Formula; Symmetry; System; Method; Lowest zone-centre optic mode frequency (negative when imaginary) [cm^-1]
NOBrF4; I4cm, no. 108; at 3 GPa; PET-OMAD-S+D3(BJ) (machine-learned potential); 84.62